First-principles data

Compound; Case; Theory; Remark; Result
methylated amorphous SiO2 as a model for SiOCH, with 2.8 Si–CH3 nm⁻² and 1.4 OH nm⁻²; trimethylaluminium adsorbed, 1.45 nm² supercell; r2SCAN+rVV10; "not checked against measurements; one patch of a glass that a learned potential made; the slab may have a lower form"; energy of molecular adsorption, with negative values meaning bound -1.02 eV
a-InGaZnO4 (cooling rate 270 K/ps); "O atom (neighbours Ga at 1.99 Å (which has 5 O), In at 2.06 Å (4 O), In at 2.07 Å (5 O); 3.16 Å from the defect) at an O vacancy (charge 0; the missing O was bonded to 2 In, 1 Ga and 1 Zn; nearest metals Zn at 1.8 Å, In at 1.9 Å, In at 2.7 Å, Ga at 3.3 Å and Ga at 3.5 Å)"; r2SCAN meta-GGA; "not checked against measurements; a learned potential made the glass; includes a lasting rearrangement of the glass; with the core hole its sign may differ"; "initial-state O 1s core-level shift (CLS) from the mean O binding energy in the defect-free film 0.01 eV; initial-state contribution to the O 1s binding energy shift, referenced to the same atom with no defect present -0.46 eV"
trifluoroacetylacetone (enol) adsorbed on hydroxylated monoclinic HfO2(-111), with 2.3 terminal OH and 2.3 bridging OH per nm²; molecularly adsorbed at 0.76 per nm²; RPBE-D3//r2SCAN+rVV10; "not checked against measurements; at best metastable, as a reacted form is lower in r2SCAN+rVV10"; Ead (negative values indicate attraction to the surface) -0.70 eV
bare (110) face of tungsten; "reaction ZrCp(NMe2)3 → C11H22N3Zr* + H* (by C-H scission; ZrCp(NMe2)3 = (cyclopentadienyl)tris(dimethylamido)zirconium) at a full inhibitor layer of aniline (bound by aniline → C6H6N* + ½ H2; 2.0 per nm²), less one molecule per cell,, 1.48 nm² supercell, gas pressure 10 Pa"; transition-state theory on rev-vdW-DF2//r2SCAN+rVV10; "not checked against measurements; with estimated vibrations"; "Arrhenius activation energy for reaction from the adsorbed state (250 °C) 0.26 eV; lg(k/s⁻¹) for the reaction starting from the adsorbed state, 250 °C 10.6; log10 of the back-reaction rate constant in s⁻¹ at 250 °C 1.8; log10 of the probability of reaction per gas-surface collision at 250 °C -0.9"
gas-phase reaction IrF6 + NH3 → IrF5(NH2) + HF; -; CCSD(T)//PBE0-D3(BJ); "not checked against measurements; a ground state's spin is unsure; the program warned about an electronic state"; reaction enthalpy at 298 K -80.9 kJ/mol
a free-standing (001) film of 5 cation layers cut from rutile (P42/mnm) TiO2; bare; HSE06 on r2SCAN+rVV10 geometries; "not checked against measurements; the k-mesh can miss a band edge"; electron affinity measured from the bulk EC to the mean of the two surface vacuum levels 2.86 eV
bare Cu(111); "reaction [C6H13S]* + HfCp(NMe2)3 → NMe2* + [C6H13S]Hf(C5H5)(NMe2)2 (HfCp(NMe2)3 = (cyclopentadienyl)tris(dimethylamido)hafnium) at a full inhibitor layer of hexanethiol (bound by HexSH → C6H13S* + ½ H2; 6.1 per nm²), less one molecule per cell,, 1.48 nm² cell, gas at 10 Pa"; transition-state theory on optB88-vdW//r2SCAN+rVV10; "not checked against measurements; a lower path may exist; a surface atom is drawn up, over an unknown barrier; an inhibitor lifts off the surface, over an unknown barrier; from a constrained structure, not a true saddle; the final products' energy is unknown; with estimated vibrations"; "log10 of the net rate per site in s⁻¹ at 150 °C, ignoring competing reactions -59.0; log10 of the net rate per site in s⁻¹ at 250 °C, ignoring competing reactions -48.2; log10 of the net rate per site in s⁻¹ at 350 °C, ignoring competing reactions -40.8"
single Al-for-Mo substitution in the uppermost atomic plane of Mo(111); -; rev-vdW-DF2; -; "z(Al) − z(top atoms of clean surface) 0.15 angstrom; shift of Al from its lattice site 0.15 angstrom; shortest d(Al–Mo) 2.66 angstrom; Bader net atomic charge Q(Al) 0.50 e; maximal displacement magnitude among host atoms 0.07 angstrom"